Simulation summary

According to HSE06, ordered CdS$_{0.2}$Se$_{0.2}$Te$_{0.6}$ (Cm) has a calculated band gap of 1.18 eV.

At the PET-MAD-S 1.6 (machine-learned potential) level, ZrTa$_{5}$Ru$_{8}$Ga$_{2}$ (P2/m) shows a modulus of rigidity (Hill average) of 63.87 GPa, a modulus of elasticity (Hill average) of 171.6 GPa, a max. Γ phonon freq. (computed cell) of 216.5 1/cm, a ν$_{H}$ of 0.344, an isotropic aggregate V$_{P}$ of 4.547 km s⁻¹ and a polycrystalline transverse sound velocity of 2.219 km s⁻¹.

According to HSE06, neutral antisite Ga on the Y sublattice (GaY) (site 1 of 2) in YGaO$_{3}$ (C2/c) (calculated in a cell of 40 atoms) has a calculated width of the largest electronic gap close to E$_{F}$ of 4.599 eV and a calculated electronic gap between occupied and empty levels of 4.599 eV.

According to PBE0, MgLaCuP$_{2}$ (P3m1) has a calculated band gap of 1.72 eV.

At the HSE06 level, the (010) face of Au$_{6}$Ag$_{2}$Ge (Cmmm) (film thickness 7.0 Å) shows an electron work function of 4.82 eV.

According to PBEsol, Cd$_{4}$AsSe$_{2}$I (I$\bar{4}$) has a V/N of 30.2 Å³ per atom.

According to HSE06, the (110) face of Ta$_{5}$RhPt$_{4}$ (P4/mmm) (film thickness 7.9 Å) has a calculated band gap of 0.00 eV.

At the r²SCAN level, P substituting for N in Nb8CN4 (P4/mmm) (25% P) shows a doped-site bond distance d$_{avg}$, averaged over the 6 nearest neighbours of 2.684 Å and a lattice volume change on a per-atom basis of 9.945 %.

At the HSE06 level, the (010) face of Sc$_{3}$SiSe$_{2}$ (Immm) (film thickness 10.8 Å) shows an electron work function of 3.38 eV.

According to HSE06, VPd$_{3}$ (Pm$\bar{3}$m) (remark: doubtful: the cells may be in different spin or electronic states, so their differences needn't come from the stated change) has a DOS near E$_{F}$ (about ±0.4 eV) of 0.767 states/eV per atom and a spin polarisation of the electronic states near the Fermi level of 35.80 %.

At the r²SCAN level, neutral antisite Ir on the Sc sublattice (IrSc) in Sc$_{2}$ZrIr$_{9}$ (P4/mmm) (calculated in a cell of 24 atoms) shows an average nearest-neighbor outward relaxation at the defect site of -0.046 Å and a maximum host-atom displacement of 0.075 Å.

According to PBEsol+D3(BJ), the (010) face of ordered BeHg$_{0.5}$Zn$_{0.5}$Se$_{2}$ (Cm) (film thickness 5.8 Å) has an electron affinity (EA) of 3.96 eV.

At the HSE06 level, the (11$\bar{2}$0) face of RuCo$_{2}$Ni (R3m) (film thickness 6.3 Å) (remark: doubtful: the run may have ended in a false, metastable or unconverged electronic or spin state) shows an electron work function of 4.39 eV.

According to r²SCAN, the (100) surface of In5PAs4 (Imm2) (8.5 Å film) has an electron affinity (EA) of 3.96 eV.

According to r2SCAN+rVV10, Ge$_{2}$BiSb$_{3}$Te$_{8}$ (Cm) (remark: doubtful: it includes the strain energy of another functional's geometry) has a GeSb$_{2}$Te$_{4}$–GeBi$_{2}$Te$_{4}$ mixing energy (R3m endmembers as reference) of 1.463 meV atom⁻¹.

According to r2SCAN+rVV10, tetragonal antiperovskite Li$_{2}$HOCl has an effective mass of electrons of 0.51 m₀.

According to r²SCAN, the (010) surface of V2Se3 (P21/m) (11.4 Å film) has a γ$_{surf}$ of 0.67 J/m^2.

According to PET-OMAD-S (machine-learned potential), Cd substituting for Sn (CdSn) in YZnSn (P6$_{3}$/mmc) (1 of 12 replaced) has a substitution energy of 0.99 eV.

At the MS1 level, Te substituting for Se (TeSe) (site 1 of 6) in a sheet of ordered W$_{0.2}$Mo$_{0.8}$S$_{0.8}$Se$_{1.2}$ (1 of 12 replaced) (remark: doubtful) shows an E$_{vac}$ − E$_{VBM}$ of 5.71 eV.

At the LDA level, ordered Cd$_{0.6}$Zn$_{0.4}$S$_{0.4}$Te$_{0.6}$ (Imm2) shows a calculated band gap of 0.44 eV.

According to r²SCAN, neutral antisite La on the Sc sublattice (LaSc) (site 1 of 2) in LaLuSc$_{2}$Se$_{6}$ (P3m1) (30-atom cell, chemical potentials of the pure elements) (remark: doubtful: it includes the strain energy of another functional's geometry) has a formation enthalpy of -0.88 eV.

According to LDA, GaAl4PAs4 (Imm2) (remark: doubtful: it includes the strain energy of another functional's geometry) has an E$_{f}$ of -0.45 eV per atom.

At the r²SCAN level, Ag$_{25}$Ge$_{2}$ (R$\bar{3}$m) (large pair separation) (remark: doubtful) shows a DOS near E$_{F}$ (about ±0.4 eV) of 0.224 states/eV per atom and an E$_{int}$ of the pair (< 0 for attraction) of 0.053 eV.

According to r²SCAN, ordered Cd$_{0.2}$Zn$_{0.8}$Se$_{0.3}$S$_{0.5}$Te$_{0.2}$ (C2) has a mean Se–neighbor distance (4 nearest neighbors) of 2.459 Å and a mean S–neighbor distance (4 nearest neighbors) of 2.407 Å.

According to r²SCAN, Ge substituting for In (GeIn) in rock-salt InAs (1 of 16 replaced) (remark: doubtful) has a substitution energy of 0.65 eV.

According to r²SCAN, Ba$_{2}$Sr$_{4}$MgIn (P4mm) (remark: doubtful) has a BaSr$_{2}$Mg–BaSr$_{2}$In mixing energy (P4mm endmembers as reference) of -4.909 meV atom⁻¹.

At the LDA level, Ra$_{2}$TeF$_{2}$ (I4/mmm) shows a calculated width of the largest electronic gap close to E$_{F}$ of 2.374 eV and a calculated electronic gap between occupied and empty levels of 2.374 eV.

At the PBEsol level, a thin film exposing the (0001) face of V$_{2}$Ru (roughly 13 Å in thickness, a {111} face of the cubic parent, outermost vanadium substituted with niobium) shows a DOS near E$_{F}$ (about ±0.2 eV) of 0.841 states/eV per atom.

According to PBEsol+DMFT, Ta$_{2}$W$_{3}$CrN$_{6}$ (C2/m) has a maximum long-time d-shell magnetic moment in the paramagnetic phase of 0.521 μ_B, a largest equal-time local magnetic moment of any d shell of 1.833 μ_B and a quasiparticle mass enhancement of 1.230.

According to LDA, Ag substituting for Mn (AgMn) in MnFePd$_{3}$Ni$_{3}$ (P4mm) (1 of 4 replaced) has a DOS near E$_{F}$ (about ±0.4 eV) of 0.939 states/eV per atom, a spin polarisation of the electronic states near the Fermi level of -21.25 %, a M$_{tot}$ per cell of 32.61 μ_B and a largest single-site spin moment (m$_{max}$) of 3.501 μ_B.

According to r²SCAN, the (110) face of Ti$_{4}$Fe$_{5}$Al (P4/mmm) (film thickness 8.2 Å) (remark: doubtful) has a mean nearest-neighbor separation of 2.506 Å, a distance between the top and bottom atomic planes of the slab of 7.521 Å and a smallest interatomic separation of 2.439 Å.

According to AM05, modified-fluorite RuO$_{2}$ has a DOS near E$_{F}$ (about ±0.4 eV) of 0.555 states/eV per atom.